Computed values

HSE06 on r²SCAN+rVV10 geometries gives a free-standing (001) film of 2 cation layers cut from polar orthorhombic (Pca21) Hf0.5Zr0.5O2 (polar axis c, Hf and Zr in alternate planes, 1×2 cell, with 1 × (O²⁻ added on the positive face and O²⁻ taken off on the negative face) per 53 Å² cell, faces named by its polarization as cut) (remark: not checked against measurements) an energy of the crystal that it was cut from relative to the bulk monoclinic (P21/c) phase of 67.1 meV per cation.
r²SCAN on r²SCAN+rVV10 geometries gives a Pca2_1 HfO2 (001) slab in vacuum (6 cation layers) (polar axis: c, cell: 1x2 (52 Å²), adsorbates: OH⁻ (positive face) and H⁺ (negative face), pairs per cell: 3) (remark: not checked against measurements) an energy of the crystal that it was cut from relative to the bulk monoclinic (P21/c) phase of 61.7 meV per cation.
r²SCAN+rVV10 predicts that a Pca2_1 ZrO2 (110) slab in vacuum (3 cation layers) (bare slab, polar direction along c) (remark: not checked against measurements) has an energy of the crystal that it was cut from relative to the bulk monoclinic (P21/c) phase of 34.8 meV per cation.